Within DFT-PBEsol, the (112̄0) surface of Al₂O₃ (alumina) (space group R3m) (film 9.1 angstroms in thickness) is found to have an ionization potential of 6.74 eV.
Within DFT (r2SCAN), the (110) surface of B3 aluminum phosphide (film 3.9 angstroms in thickness) is found to have an ionization potential of 6.28 eV.
Within HSEsol, the (101̄0) surface of InN (indium nitride) (film 9.2 angstroms in thickness) is found to have an ionization potential of 5.68 eV.
Te substituting for Cl in a sheet of YLuCl6 (1 in 24) was studied in DFT-PBEsol, where its ionization potential equals 6.56 eV.